According to LDA, the (100) surface of AcHO2 in P21/m (17.3 Å film) has a VBM depth below vacuum of 4.73 eV. According to HSE06, the (001) surface of BaSe3 in Cmcm (8.8 Å film) has a VBM depth below vacuum of 4.85 eV. According to HSE06, the (10-10) surface of Fr2ThI6 in P-3m1 (14.5 Å film) has a VBM depth below vacuum of 6.26 eV. According to r2SCAN, the (110) face of SnTiS<sub>2</sub>Se<sub>2</sub> in Imm2, No. 44 (10.2-Å-thick slab) has a VBM depth below vacuum of 6.07 eV. At the r2SCAN level, the (111) face of RuCa<sub>2</sub>H<sub>6</sub> in Fm-3m, No. 225 (12.3-Å-thick slab) shows a VBM depth below vacuum of 4.07 eV. At the vdW-DF3-opt2 level, the (010) face of HgCd<sub>4</sub>Te<sub>5</sub> in Cm, No. 8 (9.2-Å-thick slab) shows a VBM depth below vacuum of 5.36 eV. At the TASK level, the (001) surface of IrPTe in Pbca (18.3 Å film) shows a VBM depth below vacuum of 4.82 eV. At the PBEsol level, the (100) surface of PdF4 in Fdd2 (13.8 Å film) shows a VBM depth below vacuum of 8.58 eV. At the MS-B86bl level, a sheet of Hf2TiS2Se4 shows a VBM depth below vacuum of 5.62 eV. At the PBEsol level, the (010) face of Ga<sub>2</sub>In<sub>2</sub>BAs<sub>5</sub> in Cm, No. 8 (4.0-Å-thick slab) shows a VBM depth below vacuum of 5.21 eV. At the PBEsol level, the (110) face of BiCdS<sub>2</sub>Cl in C2/m, No. 12 (11.3-Å-thick slab) shows a VBM depth below vacuum of 6.00 eV. According to HISS+SOC, an atomically thin sheet of IrPS<sub>3</sub>Se in C2/m, No. 12 (2L) has a VBM depth below vacuum of 6.79 eV. According to PBEsol, the (100) surface of Ga2BN3 in Imm2 (5.9 Å film) has a VBM depth below vacuum of 5.50 eV. At the HISS level, the (010) face of CuYBaSe<sub>3</sub> in P2<sub>1</sub>/m, No. 11 (6.1-Å-thick slab) shows a VBM depth below vacuum of 5.16 eV. At the PBEsol level, the (010) surface of Ti2Te3 in C2/m (3.7 Å film) shows a VBM depth below vacuum of 4.70 eV. At the LDA level, an atomically thin sheet of AgHS in Aem2, No. 39 (4L) shows a VBM depth below vacuum of 5.32 eV. According to r2SCAN, the (100) surface of RbLiCl2 in P4/nmm (4.7 Å film) has a VBM depth below vacuum of 6.88 eV. At the PBEsol level, the (100) surface of Zn2AlNO2 in Cmc21 (9.5 Å film) shows a VBM depth below vacuum of 5.76 eV. According to PBEsol, an atomically thin sheet of SnAc<sub>2</sub>At<sub>2</sub> has a VBM depth below vacuum of 4.35 eV. According to revTPSS, a sheet of Sc2Sb2STe5 (remark: doubtful) has a VBM depth below vacuum of 5.20 eV. At the PBEsol level, the (010) face of InLaPo<sub>2</sub> in Amm2, No. 38 (8.9-Å-thick slab) shows a VBM depth below vacuum of 4.42 eV. At the HISS level, a (001)-oriented film of GaHg<sub>2</sub>CsSe<sub>4</sub> (thickness ≈ 9 Å, indices referred to the ordered cell, Zn substituted for the outermost Hg) shows a VBM depth below vacuum of 6.62 eV. At the r²SCAN+rVV10 level, the (010) face of SrLiAs in Pnma, No. 62 (9.0-Å-thick slab) shows a VBM depth below vacuum of 3.19 eV. At the HISS level, an atomically thin sheet of diindium pentatelluride in C2/m, No. 12 (2L) shows a VBM depth below vacuum of 5.53 eV.